Within DD-RSH-CAM, MgGa$_2$Se$_2$Te$_2$ [#5] is found to have a computed band gap of 2.62 eV. Within r2SCAN, Ti$_2$Cu [#69] is found to have a computed band gap of 0.00 eV. Within N12, Cd$_8$SeTe$_7$ [#111] (fixed Hg$_8$SeTe$_7$ cell) is found to have a computed band gap of 0.54 eV. Within r²SCAN+D3(BJ), HfZrS3Te [Cm] (+1.5% biaxial strain in the (100) plane) is found to have a computed band gap of 0.39 eV. AlBSb$_2$ [#31] was studied in M06-2X, where its computed band gap equals 2.46 eV. Within DSH+SOC, AlSiP [#8] is found to have a computed band gap of 1.83 eV. Within LDA, Na2K3RbAs2 [P3m1] (ε_[11-20] = -1%, uniaxial) (remark: doubtful: the gap is so narrow that the bands may be crossed or inverted) is found to have a computed band gap of 0.05 eV. Within PBEsol, BaAlBSnO$_6$ [#146] is found to have a computed band gap of 3.03 eV. MgCdTe$_2$ [#160] (under uniaxial strain of -3% in the [0001] direction) was studied in r²SCAN0, where its computed band gap equals 3.00 eV. Within evGW0@r²SCAN, Hg3BeSeTe3 [Pmm2] is found to have a computed band gap of 0.53 eV. IrSi$_2$ [#189] (fixed IrGa$_2$ cell) was studied in HSE06, where its computed band gap equals 0.00 eV. Within SG4, PtAg$_3$ [#221] is found to have a computed band gap of 0.00 eV. Within DD-r²SCANH, Mg$_3$HgS$_4$ [#215] (-2.25% [001] uniaxial strain, lateral dimensions fixed) is found to have a computed band gap of 3.59 eV. Within r²SCAN+SOC, MnPd$_2$Pb [#225] is found to have a computed band gap of 0.00 eV. LiNCO [#63] was studied in GW (G0W0 from PBE), where its computed band gap equals 7.42 eV. Within PBEsol+DMFT, Co$_2$NiSi$_3$P$_6$ [#5] (ε$_{biax}$ = +1.2% in the (010) plane) is found to have a computed band gap of 0.00 eV.